We ran harmonic transition-state theory on optB88-vdW//rev-vdW-DF2 on the reaction Ti(C6H6)* → Ti(cyclo[CCHCHCHCHCH])* + H* on Si-terminated TiSi(210) (axes b < c < a) (remark: the same calculation in rev-vdW-DF2 missed its lab check on barriers; the barrier may be too low, as DFT didn't follow the whole path) and found that its log10 of the rate constant of the forward reaction in s⁻¹ at 200 °C is 2.3, its log10 of the rate constant of the forward reaction in s⁻¹ at 300 °C is 4.1, its log10 of the rate constant of the forward reaction in s⁻¹ at 400 °C is 5.4 and its log10 k_b (s⁻¹ per site, unit coverages) at 300 °C is 4.0. We ran r²SCAN on a Zn atom (neighbours O at 1.88, 2.02 and 2.22 Å; H at 1.60 Å; nearest metal Zn at 2.92 Å; 1.6 Å from the defect) at interstitial H (charge -1; as H on metal; nearest metals Zn at 1.6 Å, Zn at 2.6 Å, Ga at 2.7 Å, Zn at 3.1 Å and In at 3.1 Å) in underdense amorphous InGaZnO4 of density 5.24 g/cm³ (remark: not checked against measurements; a learned potential made the glass; usually not the lowest form at this charge; without the cell's charged background, about 0.2 eV higher per unit of positive charge; with the core hole its sign may differ) and found that its initial-state ΔBE(Zn 1s) vs. the Zn mean in the defect-free film is 0.03 eV and its initial-state ΔBE(Zn 1s) vs. the same atom without the defect is -0.12 eV. When the etch step *NiCl + *Cl → NiCl2(g) (the Ni is an adatom, and takes Cl from the terrace) on NiAl(110) with 4.3 Cl per nm² on its terrace (0.92 nm² cell) is calculated with RPBE//r2SCAN+rVV10 (remark: not checked against measurements; the open-shell product is less sure), the ΔE_rxn (to separated products) is 1.63 eV and the E_des of the product from its lowest-energy adsorbed state found is 1.86 eV. We ran detailed balance with unit sticking on optB88-vdW//rev-vdW-DF2 on CF3CHO on the (211) surface of rhodium (remark: the same calculation in rev-vdW-DF2 missed its lab check on binding energies) and found that its log₁₀ of the desorption rate coefficient in s⁻¹ at 200 °C is 1.0, its log₁₀ of the desorption rate coefficient in s⁻¹ at 300 °C is 3.9 and its log₁₀ of the desorption rate coefficient in s⁻¹ at 400 °C is 5.9. When the initial uptake of tetraisopropoxohafnium with no inhibitor on TiN(100) (bare) versus OH-terminated a-SiO2 at 4.1 per nm² (precursor pressure of 10 Pa) is calculated with transition-state theory on optB88-vdW//r2SCAN+rVV10 (no better than guessing on published processes) (remark: r2SCAN+rVV10 missed its lab check on sticking probabilities; first steps on ideal surfaces, not a film's selectivity; one patch of a glass that a learned potential made; the slab has a lower form; this approach missed its lab check on selectivity; uptake on TiN(100) may be too high), the log₁₀ of the uptake-rate ratio of TiN(100) to SiO2 at 150 °C is 0.0, the log₁₀ of the uptake-rate ratio of TiN(100) to SiO2 at 250 °C is 0.0 and the log₁₀ of the uptake-rate ratio of TiN(100) to SiO2 at 350 °C is 0.0. When a Zn atom (neighbours O at 1.99, 2.02 and 2.04 Å; H at 1.71 Å; nearest metal Zn at 2.90 Å; 1.71 Å from the defect) at an O vacancy holding one H (charge 0; as H on metal; the missing O was bonded to 2 Ga and 2 Zn; nearest metals Ga at 1.9 Å, Zn at 2.1 Å, Ga at 2.1 Å, Zn at 3.2 Å and Ga at 3.2 Å) in amorphous ternary oxide containing gallium and zinc in a mole ratio of 2 to 1 is calculated with r²SCAN (remark: a learned potential made the glass; this form is never the stable one in HSE06), the l = 0 component of the spin population in the atom's PAW augmentation sphere is 0.010 electrons, the p-electron spin moment of the atom within its PAW sphere is 0.012 electrons and the n_d↑ − n_d↓ in the atom's PAW sphere is 0.005 electrons. When the reaction AlH2Cl* → AlH2* + Cl* on Al-terminated RuAl(100) is calculated with RPBE//rev-vdW-DF2, the forward activation barrier from the adsorbed reactant is 0.56 eV and the energy of the activated complex relative to the reactant in the gas phase is -1.38 eV. We ran r²SCAN on an O atom (bonded to 3 In and 1 Zn; 3.38 Å from the defect) at an O vacancy (charge +2; the missing O was bonded to 2 In and 2 Zn; nearest metals In at 2.2 Å, In at 2.3 Å, Zn at 2.4 Å, Zn at 2.8 Å and Zn at 3.0 Å) in amorphous In-Ga-Zn oxide (In:Ga:Zn = 3:1:1) (remark: not checked against measurements; a learned potential made the glass; without the cell's charged background, about 0.2 eV higher per unit of positive charge; with the core hole its sign may differ) and found that its initial-state ΔBE(O 1s) vs. the O mean in the defect-free film is -0.17 eV and its initial-state ΔBE(O 1s) vs. the same atom without the defect is 0.03 eV. We ran HSE06 on r2SCAN+rVV10 geometries on the 180° domain wall on (21-30) in wurtzite ZnO (an IDB* with a kink every 2½ cells, whose step moves those kinks, at +5% biaxial strain across the polar axis) (remark: not checked against measurements) and found that its domain wall energy density is 118.2 mJ/m² and its DW migration barrier (whole wall, one step) is 37.1 mJ/m². When a Zn atom (bonded to 5 O at 2.06 to 2.15 Å) in amorphous mixed oxide of indium, gallium and zinc in the atomic proportions 1:1:2 (quenched, defect-free, sample ID 3) is calculated with r2SCAN with semicore states (remark: such values missed their lab check; a learned potential made the glass), the ⁶⁷Zn quadrupole coupling C_Q (eQV_zz/h) is 12.4 MHz. When interstitial H next to interstitial H in rutile TiO2 (P42/mnm) (charge 0, spin 1, about C1 symmetry, nucleus: Ti with 6 O at 1.99 to 2.04 Å, 5.46 Å from the atom with the most spin) is calculated with HSE06 (remark: hardly checked against measurements for such a metal; much of the isotropic part may be the PAW potential's error; the orbital term is left out, and may be large), the principal value of A(⁴⁷Ti) with the smallest magnitude is 5.56 MHz, the principal titanium-47 hyperfine parameter of intermediate magnitude is 10.7 MHz, the principal titanium-47 hyperfine parameter of greatest magnitude is 27.9 MHz and the core spin-polarisation contribution to the ⁴⁷Ti Fermi contact term is 23.6 MHz. We ran RPBE//rev-vdW-DF2 on CH3C* + O* -> CH2C* + OH* on Mo (110) (remark: not checked against measurements) and found that its reaction energy relative to isolated adsorbed species, without coadsorbate interactions is 1.19 eV. We ran HSE06 on r2SCAN geometries on the F-43m InP host with tellurium incorporated at 3.7% of the phosphorus lattice positions (7.3×10²⁰ cm⁻³) (non-SOC calculation, ordered array of charge-neutral dopants, undoped r2SCAN+rVV10 cell parameters) (remark: not checked against measurements) and found that its VBM shift upon doping, with host-core alignment is -0.050 eV, its unfolded spectral weight of the valence band maximum is 99 %, its Te character of the VBM is 3.4 %, its CBM shift upon doping, with host-core alignment is -0.064 eV, its CBM spectral weight is 98 % and its Te-projected weight of the conduction-band edge is 0.9 %. When a single Ru adatom on one layer of pseudomorphic Pt on Ir(111) is calculated with transition-state theory on r2SCAN+rVV10 (remark: not checked against measurements; the added element's arrangement is assumed), the per-path rate constant for hopping in the lowest-barrier direction at 25 °C is 5.3e+09 s⁻¹, the per-path rate constant for hopping in the lowest-barrier direction at 100 °C is 1.7e+10 s⁻¹ and the per-path rate constant for hopping in the lowest-barrier direction at 250 °C is 6.6e+10 s⁻¹. We ran transition-state theory on rev-vdW-DF2//r2SCAN+rVV10 on the reaction Hf(NMe2)4 → Hf(NMe2)3* + NMe2* (Hf(NMe2)4 = tetrakis(dimethylamido)hafnium) at a full inhibitor layer of trimethoxy(propyl)silane (bound by Si(nPr)(OMe)3 → SiC6H15O3* + ½ H2; 1.9 per nm²) on clean Ru(0001) (at a gas pressure of 10 Pa, in a 1.57 nm² simulation cell) (remark: not checked against measurements; from a constrained structure, not a true saddle; with estimated vibrations) and found that its log10 k_fwd (k_fwd in s⁻¹, adsorbed reactant) at 250 °C is -17.4. When the gas-phase reaction Zn(OMe)2 + NH3 → Zn(NH2)(OMe) + MeOH is calculated with ωB97M(2)//PBE0-D3(BJ) (remark: not checked against measurements), the ΔrH(298 K) is 10.6 kJ/mol.